TiNi₆Ge (No. 123); r2SCAN+rVV10; density of states within about 0.2 eV of the Fermi level 0.452 states/eV per atom
Au₂Cu₃NiIn₂ (No. 38); LDA; density of states within about 0.2 eV of the Fermi level 0.376 states/eV per atom